## Sc4IrPd2Ag (R-3m)
DFT-r2SCAN results
reflectance at 450 nm: 28 %
reflectance at 550 nm: 50 %
reflectance at 633 nm: 51 %
reflectance at 650 nm: 52 %

## tetragonal Mn-Be compound MnBe12 (No. 139)
DFT-r2SCAN results
reflectance at 450 nm: 49 %
reflectance at 550 nm: 46 %
reflectance at 633 nm: 48 %
reflectance at 650 nm: 48 %

## hexagonal Ba-Pd-Ag compound BaPd2Ag3 (No. 191)
DFT-r2SCAN results
reflectance at 450 nm: 42 %
reflectance at 550 nm: 49 %
reflectance at 633 nm: 53 %
reflectance at 650 nm: 55 %

## hexagonal Mg-Cu-In compound MgCu2In (No. 194)
DFT-r2SCAN results
reflectance at 450 nm: 54 %
reflectance at 550 nm: 72 %
reflectance at 633 nm: 66 %
reflectance at 650 nm: 64 %